Simulation summary

1. CoCs2O3 (Cmce): the RPA on the spins' coupling (on r2SCAN+U's orbitals) E_AFM − EFM (RPA) -227 meV per magnetic atom, single-anion-mediated magnetic coupling from the RPA -113.7 meV
2. neodymium orthoferrite (NdFeO3) (Pnma): the RPA on the spins' coupling (on r2SCAN+U's orbitals) E_AFM − EFM (RPA) -191 meV per magnetic atom, single-anion-mediated magnetic coupling from the RPA -31.9 meV
3. MnNaO6WY (P21): the RPA on the spins' coupling (on r2SCAN+U's orbitals) E_AFM − EFM (RPA) -7 meV per magnetic atom
4. Ca2VO3 (P-3m1): the RPA on the spins' coupling (on r2SCAN+U's orbitals) E_AFM − EFM (RPA) -85 meV per magnetic atom
5. Li4Mn3O8 (R-3m): the RPA on the spins' coupling (on r2SCAN+U's orbitals) (remark: too small to rank the orders) E_AFM − EFM (RPA) 2 meV per magnetic atom
6. manganese(II) fluoride (MnF2) (Fm-3m): the RPA on the spins' coupling (on r2SCAN+U's orbitals) E_AFM − EFM (RPA) -6 meV per magnetic atom